According to r²SCAN + Boltzmann transport with a constant relaxation time, V3CP (Cmcm) (r2SCAN structure, axes a < c < b) (remark: this method missed its lab check on Hall coefficients for a constant mean free path; so anisotropic that a polycrystal's value can lie far from the mean) has a normal Hall coefficient at 295 K (low field along a, negative for n-type conduction) of -4.28 ×10⁻¹⁰ m³/C, a normal Hall coefficient at 295 K (low field along b, negative for n-type conduction) of -1.81 ×10⁻¹⁰ m³/C, an ordinary Hall resistivity per unit field ρH/B at 295 K for weak B along c (negative for electron-like conduction) of -1.67 ×10⁻¹⁰ m³/C and an orientationally averaged weak-field ordinary Hall coefficient at 295 K of -2.59 ×10⁻¹⁰ m³/C.